DFT results

We ran GGA-PBEsol on Fr₄Au₄SeS₃ in No. 44 and found that its mean electronic relative permittivity is 4.728 and its long-wavelength refractive index (mean over directions) is 2.174. We ran MACE-MPA-0 (machine-learned potential) on Gd3GaO in Pm-3m (-3.6% uniaxial strain along [001]) (remark: not the ground state) and found that its volume is 22 Å³ per atom. We ran LDA on Mg₂Mn₂SiGe in No. 74 (remark: not the ground state) and found that its calculated band gap is 0.0 eV. We ran GGA-PBEsol on CaRh₂O₆ in No. 162 and found that its elastic constant C13 is 66.82 GPa, its elastic constant C33 is 87.48 GPa, its elastic constant C44 is 43.48 GPa, its largest spin moment on one atom is 0.442 μB, its Poisson's ratio (Hill average) is 0.316 and its longitudinal speed of sound in a polycrystal is 5.552 km/s. When TaRu2Al in I-4m2 is calculated with LDA, the formation energy is -0.4 eV per atom. When PbGe₃Si in No. 44 (uniaxial strain ∥ [010]: -1.5%) is calculated with r²SCAN, the density of states within about 0.2 eV of the Fermi level is 0.067 states/eV per atom, the energy relative to the unstrained cell is 1.651 meV/atom and the uniaxial stress, positive in tension is -1.415 GPa. When Be3ZnS2Se2 in R3m (-1.5% biaxial strain in the (0001) plane) is calculated with GGA-PBEsol, the lowest optical phonon at the zone centre (negative if imaginary) is 58.20 cm⁻¹, the mean electronic relative permittivity is 6.079, the long-wavelength refractive index (mean over directions) is 2.466 and the birefringence (extraordinary less ordinary index) is 0.038. When Pd₂AgAs in No. 225 is calculated with HSE06, the volume is 16 Å³ per atom. We ran GGA-PBEsol on LaAlTe₂ in No. 6 and found that its electron effective mass is 0.37 electron masses. We ran GGA-PBEsol on LiFeCl4 in I-4 (remark: without LO-TO splitting) and found that its highest zone-center phonon is 369 cm⁻¹. We ran GGA-PBEsol on Y₂SiC₂N₆ in No. 12 and found that its hole mass (harmonic mean over directions) is 1.276 m_e and its highest zone-centre vibration of the computed cell is 2018 cm⁻¹. We ran HSE06 on cadmium oxide (CdO) in No. 194 and found that its calculated band gap is 1.1 eV. Experimentally, CdO (Fm-3m) has an optical gap of 2.5 eV. When lanthanum tungsten nitride (LaWN₃) in No. 26 (constrained to the YWN₃ lattice) is calculated with r²SCAN, the lowest optical phonon at the zone centre (negative if imaginary) is 61.13 cm⁻¹, the mean electronic relative permittivity is 9.264 and the long-wavelength refractive index (mean over directions) is 3.044. We ran PET-OMAD-S (machine-learned potential) on ScAu5 in P4/mmm and found that its shear modulus (Hill average) is 31.16 GPa, its Young's modulus (Hill average) is 87.09 GPa, its elastic constant C11 is 148.0 GPa, its elastic constant C12 is 135.6 GPa, its elastic constant C13 is 125.6 GPa and its elastic constant C33 is 224.5 GPa. We ran r²SCAN on ZnPdCuSn in I-4m2 and found that its resistivity times mean free path, ρλ (in the basal plane) is 11.99 10⁻¹⁶ Ω m² and its resistivity times mean free path, ρλ (along c) is 22.44 10⁻¹⁶ Ω m². When L10 PtPd is calculated with r²SCAN, the volume is 15 Å³ per atom.